Simulation summary

(10-10) hexagonal close-packed silver surface, d<sub>slab</sub> = 4.9 Å; revPBE (remark: doubtful: it includes the strain energy of another functional's geometry); surface energy per unit area: 0.58 J/m2; vs expt.: Ag (Fm-3m): mean surface energy = 1.14 J/m² (crystal-vapour)
(11-20) ordered ZnSe<sub>0.2</sub>Te<sub>0.8</sub> surface (space group R3m), d<sub>slab</sub> = 4.2 Å; r2SCAN+D3(BJ) (remark: doubtful: it includes the strain energy of another functional's geometry); surface energy per unit area: 0.37 J/m2
(100) ordered Ta<sub>0.2</sub>Nb<sub>0.8</sub>Ru surface (space group C2/m), d<sub>slab</sub> = 19.9 Å; DFT (PBEsol); surface energy per unit area: 2.64 J/m2
(11-20) CoCuSn surface (space group P6<sub>3</sub>/mmc), d<sub>slab</sub> = 4.2 Å; DFT (PBEsol); surface energy per unit area: 0.92 J/m2
(11-20) ordered Hf<sub>0.5</sub>Zr<sub>0.5</sub> surface (space group P-6m2), d<sub>slab</sub> = 6.3 Å; PET-OMat-S (machine-learned potential); surface energy per unit area: 1.76 J/m2
(11-20) ordered Ba<sub>0.5</sub>Sr<sub>0.5</sub>FI surface (space group R-3m), d<sub>slab</sub> = 4.3 Å; PET-MAD-S 1.6 (machine-learned potential); surface energy per unit area: 0.18 J/m2
(10-10) cinnabar-type mercury selenide surface, d<sub>slab</sub> = 9.8 Å; DFT (PBE) (remark: doubtful: it includes the strain energy of another functional's geometry); surface energy per unit area: 0.21 J/m2
MoN (molybdenum mononitride) (space group P6<sub>3</sub>/mmc), (10-10) surface plane, d<sub>slab</sub> = 7.4 Å; PET-OMAD-S (machine-learned potential); surface energy per unit area: 1.91 J/m2
(11-20) trigonal barium disilicide surface (space group P-3m1), d<sub>slab</sub> = 10.1 Å; DFT (PBEsol); surface energy per unit area: 0.57 J/m2
(010) ordered Sc<sub>0.5</sub>In<sub>0.5</sub>N surface (space group Pmmn), d<sub>slab</sub> = 6.9 Å; DFT (PBE); surface energy per unit area: 0.96 J/m2
Al4PAs2Sb (space group R3m), (11-20) surface, 8.1 Å film; MACE-MPA-0 (machine-learned potential); surface energy per unit area: 0.58 J/m2
MgO (magnesium oxide) (space group Fm-3m), (110) surface plane, d<sub>slab</sub> = 6.0 Å; DFT (r2SCAN) (remark: doubtful: it includes the strain energy of another functional's geometry); surface energy per unit area: 2.41 J/m2; vs expt.: MgO (Fm-3m): mean surface energy = 1 J/m² (298 K, in vacuum or inert gas)
chalcopyrite CuInSe2 (space group I-42d), (110) surface, 8.3 Å film; DFT (PBE); surface energy per unit area: 0.32 J/m2
rock-salt LaSb (space group Fm-3m), (110) surface, 9.1 Å film; DFT (PBEsol); surface energy per unit area: 1.03 J/m2
(100) TaVN surface (space group P4/nmm), d<sub>slab</sub> = 4.6 Å; DFT (PBE); surface energy per unit area: 2.89 J/m2
(10-11) AgIn<sub>2</sub> surface (space group P-3m1), d<sub>slab</sub> = 13.4 Å; MACE-MPA-0 (machine-learned potential); surface energy per unit area: 0.47 J/m2
(010) IrPd<sub>2</sub>NiGe<sub>2</sub> surface (space group P2<sub>1</sub>/m), d<sub>slab</sub> = 7.5 Å; DFT (r2SCAN); surface energy per unit area: 1.63 J/m2
(100) In<sub>5</sub>P<sub>3</sub>Bi<sub>2</sub> surface (space group I-4m2), d<sub>slab</sub> = 4.4 Å; MACE-MPA-0 (machine-learned potential); surface energy per unit area: 0.33 J/m2
(111) fcc gold surface, d<sub>slab</sub> = 7.1 Å; PET-MAD-S 1.6 (machine-learned potential); surface energy per unit area: 0.85 J/m2; vs expt.: Au (Fm-3m): mean surface energy = 1.4 J/m² (solid-vapor)
hcp Ru (space group P63/mmc), (0001) surface, 8.6 Å film; EAM (force field); surface energy per unit area: 3.03 J/m2
rock-salt TiN (space group Fm-3m), (001) surface, 17.0 Å film; PBE+rVV10L (remark: doubtful: it includes the strain energy of another functional's geometry); surface energy per unit area: 1.57 J/m2
(010) Cu<sub>2</sub>Al<sub>3</sub> surface (space group C2/m), d<sub>slab</sub> = 13.1 Å; PET-MAD-S 1.6 (machine-learned potential); surface energy per unit area: 1.29 J/m2
(010) ordered In<sub>0.2</sub>Ga<sub>0.8</sub>As<sub>0.6</sub>Sb<sub>0.4</sub> surface (space group Imm2), d<sub>slab</sub> = 4.3 Å; PET-OMat-S (machine-learned potential); surface energy per unit area: 0.38 J/m2
(110) rock-salt aluminum nitride surface, d<sub>slab</sub> = 15.7 Å; DFT (r2SCAN); surface energy per unit area: 3.55 J/m2
SnCd2Se2Te (space group P-3m1), (11-20) surface, 8.3 Å film; DFT (PBEsol); surface energy per unit area: 0.37 J/m2
FeSi-type RuSi (space group P213), (001) surface, 9.5 Å film; PET-MAD-S 1.6 (machine-learned potential); surface energy per unit area: 2.33 J/m2
(110) PdNiAlBi surface (space group Pmn2<sub>1</sub>), d<sub>slab</sub> = 10.5 Å; MACE-MPA-0 (machine-learned potential); surface energy per unit area: 0.84 J/m2
(001) rutile vanadium dioxide surface (space group P4<sub>2</sub>/mnm), d<sub>slab</sub> = 4.1 Å; PET-MAD-S 1.6 (machine-learned potential); surface energy per unit area: 1.53 J/m2
(10-10) HfZr<sub>2</sub>N<sub>3</sub> surface (space group P-3m1), d<sub>slab</sub> = 5.6 Å; WC (remark: doubtful: it includes the strain energy of another functional's geometry); surface energy per unit area: 2.90 J/m2
(11-20) BAlSb<sub>2</sub> surface (space group R3m), d<sub>slab</sub> = 6.1 Å; DFT (PBE); surface energy per unit area: 0.35 J/m2
(100) TiVGe<sub>2</sub>Si<sub>2</sub> surface (space group C2), d<sub>slab</sub> = 8.3 Å; PET-OMat-S (machine-learned potential); surface energy per unit area: 1.51 J/m2
Cr2VTe4 (space group C2/m), (001) surface, 12.3 Å film; PET-OMat-S (machine-learned potential); surface energy per unit area: 0.78 J/m2